reaction MoH(Cp)* → MoH* + (Cp)* on Mo(321) by r2SCAN+rVV10//rev-vdW-DF2 (remark: the same calculation in rev-vdW-DF2 missed its lab check; only an estimate, as no saddle converged) -> E$_a$ from the adsorbed reactant 1.44 eV
reaction Ru(EtCp)(dmpd)* → Ru(cyclo[C(CHCH3)CHCHCHCH])(dmpd)* + H* on Ru(0001) precovered with 5.0 O per nm², 1.59 nm² cell, dmpd: 2,4-dimethylpentadienyl by RPBE//rev-vdW-DF2 (remark: the barrier may be too high, as the path starts above the reactants' lowest state; the reactant is unbound in this method, so this means little) -> E$_a$ from the adsorbed reactant 1.19 eV